Calculated properties

α-cristobalite SiO₂(101) with single silanols (one OH per surface Si) at 4.9 per nm², reaction O-H* + SiH(NMe2)3 → O-Si(NMe2)3* + H2 (first ligand exchange), 1.63 nm² simulation cell / ωB97M-V//r²SCAN+rVV10 with a CCSD(T) cluster correction (remark: r2SCAN+rVV10 missed its lab check on barriers) / transition-state energy relative to the adsorbed state 2.01 eV / relative energy of the transition state (zero = separated reactants) 1.02 eV / activation energy of the reverse reaction starting from the adsorbed products 2.99 eV / Ea,overall incl. desorption (largest energy increase from any state to a later one) 2.01 eV
Si(111), with one H on each top Si atom, etch step (*Si)SiH2Cl + HCl(g) → *SiH + SiH2Cl2(g) (HCl breaking the last Si-Si back bond), 1.15 nm² cell / r²SCAN+rVV10 (remark: this method missed its lab check on barriers) / intrinsic activation barrier (referenced to the adsorbed reactants) 1.46 eV / transition state energy ETS referenced to the free reactants 1.25 eV / reverse barrier height measured from the adsorbed product state 2.09 eV